Simulation summary

ordered Sn₀.₈₇₅Si₀.₁₂₅ in P3m1 by r²SCAN -> elastic constant C44 23.41 GPa, isotropic Poisson ratio (VRH) 0.254, empirical-model Hv 4.086 GPa, polycrystalline longitudinal elastic wave velocity vl 3.910 km s⁻¹, isotropic aggregate VS 2.246 km s⁻¹, θD^el 231.0 K
Ta₄CN in P31m, (0001) plane strained biaxially by +0.5% by SevenNet-0 (machine-learned potential) -> average volume per atom 13.9 Å^3/atom
Zn₆SSe₅ in Cm by Stillinger-Weber (force field) -> average volume per atom 22.3 Å^3/atom
BaIr₂B₂ in I4/mmm by RPBE -> N(E) within ~0.2 eV of EF 0.246 states/eV per atom